First-principles data

DFT-HSE06 predicts that boron incorporated on the silicon sublattice complexed with phosphorus incorporated on the silicon sublattice in sinoite (Si2N2O) (charge -1, spin 1/2, about C1 symmetry, nucleus: Si with 1 O at 1.63 Å and 3 N at 1.71 to 1.73 Å, 4.65 Å from the atom with the most spin) (remark: this charge is never the stable one; the isotropic part lacks core polarization) has a principal ²⁹Si hyperfine value (smallest in size) of -12.4 MHz, a principal ²⁹Si hyperfine value (middle in size) of -12.6 MHz and a principal ²⁹Si hyperfine value (largest in size) of -16.5 MHz.